First-principles data

rMS-RPBEl gives nitrogen substituting for sulfur (next to 1 Ga and 3 Rh) in rhodium gallium sulfide (Rh5GaS8) (F222) (1 in 16) (remark: doubtful: it includes the strain energy of another functional's geometry) a substitution energy of 2.5 eV.

PBEsol gives chlorine substituting for selenium (site 5 of 6) in ZnRb2P2Se6 (P-1) (1 in 24) a substitution energy of -0.1 eV.